Simulation summary

transition-state theory on HSE06-D3(BJ)//r2SCAN+rVV10 run on amorphous SiO2 surface with an OH density of 4.1 nm⁻², reaction [C8H17O3P]H* + MoO2Cl2 → [C8H17O3P]MoO2Cl* + HCl at a full inhibitor layer of octylphosphonic acid (bound by OctPO3H2 + OH* → PC8H18O3* + H2O; 4.1 per nm²), 1.45 nm² cell, gas at 10 Pa (remark: not checked against measurements; a chelated product may be lower; one patch of a glass that a learned potential made; the separated products may be too high; the slab has a lower form; with estimated vibrations) finished: Arrhenius activation energy of desorption of the gaseous product (400 °C) = 0.52 eV, log10 of the rate constant of desorption of the gaseous product in s⁻¹ (400 °C) = 12.0
transition-state theory on HSE06-D3(BJ)//r2SCAN+rVV10 run on amorphous HfO2 surface with an OH density of 6.7 nm⁻², reaction O-H* + Hf(OiPr)4 → O-Hf(OiPr)3* + iPrOH (Hf(OiPr)4 = tetraisopropoxohafnium), 2.39 nm² cell, gas at 10 Pa (remark: not checked against measurements; one patch of a glass that a learned potential made) finished: Arrhenius activation energy of desorption of the gaseous product (250 °C) = 0.70 eV, log10 of the rate constant of desorption of the gaseous product in s⁻¹ (250 °C) = 10.6